Simulation summary

r2SCAN gives Ba2RhAu3In4 (space group P-4m2) a 450 nm reflectance of 54 %, a 550 nm reflectance of 62 %, a 633 nm reflectance of 65 % and a 650 nm reflectance of 65 %.
r2SCAN gives Ag$_{2}$Ca$_{4}$Pd (space group R-3m) a g(E$_{F}$) of 0.50 per eV per atom.